Computed values

We ran PBE0-D3(BJ) on gaseous TaCl2(NH2)3 and found that its dipole moment is 1.15 D, its ε_HOMO is -7.65 eV, its calculated HOMO-LUMO energy gap is 5.24 eV, its E_ZPE is 208.3 kJ/mol, its S°(298 K) is 411 J/(mol K) and its ω of the strongest IR band (harmonic) is 513 cm⁻¹.